DFT results

Calculations on CeNiIn in P-62m with DFT-r2SCAN (remark: the magnetic order is undecided) yield a largest atomic moment of 0.81 μB, a magnetisation of 0.12 T, a size of the spin polarisation at Fermi level of 50 % and a lead of parallel spins over the best other order of 1 meV per magnetic atom.
Calculations on Ca2Mn3O8 in C2/m with Boltzmann equation in r²SCAN+U (remark: without scattering by spins) yield a ratio of the best direction's lattice thermal conductivity to the worst's at 300 K by the Boltzmann equation in r2SCAN+U of 1.70, a lattice thermal conductivity in its worst direction at 300 K by the Boltzmann equation in r2SCAN+U of 12.48 W/(m K), a mean lattice thermal conductivity at 300 K by the Boltzmann equation in r2SCAN+U of 17.46 W/(m K) and a mean lattice thermal conductivity in r2SCAN+U at 300 K in grains of 20 nm of 5.6 W/(m K).
With OFR2, we obtain for MgTi3Ni4 in R-3m an energy of formation of -0.35 eV/atom.
Calculations on SnV6O12 in R-3 with Meep, on r²SCAN yield a wire-grid extinction ratio at 193 nm of 34.1 dB and a wire-grid transmittance at 193 nm of 24 %.
Calculations on LiSbTeO6 in P-31c with strained cells' levels (r²SCAN, without spin-orbit coupling) yield an electrons' deformation potential of 6.1 eV.
With DFT-HSE06, we obtain for MgCdTeSe in R3m (temperature: 300) a lattice thermal conductivity in its best direction at 300 K by the Boltzmann equation in HSE06 of 8.44 W/(m K), a mean lattice thermal conductivity with one isotope of each element at 300 K by the Boltzmann equation in HSE06 of 8.13 W/(m K), a share of the heat-carrying phonons' scattering that is by four-phonon collisions at 300 K by the Boltzmann equation in HSE06 of 20.4 %, a free path beyond which half of the heat is carried at 300 K by the Boltzmann equation in HSE06 of 83.2 nm, a lattice thermal conductivity along a at 300 K by the Boltzmann equation in HSE06 of 8.44 W/(m K) and a lattice thermal conductivity along b at 300 K by the Boltzmann equation in HSE06 of 8.44 W/(m K).
Calculations on double perovskite La2NiTiO6 with Meep, on r²SCAN+U with the gap of HSE06 yield a wire-grid extinction ratio at 365 nm of 0.1 dB and a wire-grid transmittance at 365 nm of 96 %.
With r²SCAN+rVV10, we obtain for Bi2SnSe4 in R3m an energy of formation of -0.42 eV/atom.